## rhombohedral LiSrBiMoO6(10-11) slab (space group R3)
DFT (r2SCAN) results
remark: perhaps lowered by a distortion
surface energy σ: 0.47 J m-2